Within HSE06 hybrid DFT, Y2S2Se in #71 is found to have a calculated band gap of 2.77 eV. Tl2PbI4 in #12 was studied in HSE06 hybrid DFT (remark: doubtful: it relaxed to a cell whose proportions differ from the given one's by over 8%), where its calculated band gap equals 2.83 eV. Sr4Sb2O in #107 ([001] axis strained uniaxially by -1%) was studied in HSE06 hybrid DFT, where its calculated band gap equals 1.51 eV. Within MS-B86bl, AuCu4Sn3 in Pmm2 is found to have a calculated band gap of 0.00 eV. Within r2SCAN0, ordered Sn0.75Ge0.25O2 in #71 is found to have a calculated band gap of 4.43 eV. Within HSE06 hybrid DFT, Ga6N5As in #157 is found to have a calculated band gap of 2.15 eV. Within r2SCAN meta-GGA, Mg2NbAg3 in P4/mmm is found to have a calculated band gap of 0.00 eV. AlInSi2S6 in #8 was studied in HSE06+D3(BJ), where its calculated band gap equals 1.85 eV. In5B2Sb3As4 in #160 was studied in HSE06 hybrid DFT, where its calculated band gap equals 0.00 eV. Within LC-ωPBE, ScGa4AlN6 in #156 is found to have a calculated band gap of 8.88 eV. Within HSEsol, ordered VW0.5Mo0.5 in #225 (under 1.5 GPa) is found to have a calculated band gap of 0.00 eV. Within DFT (PBEsol), PbB2HfO6 in #148 is found to have a calculated band gap of 4.15 eV.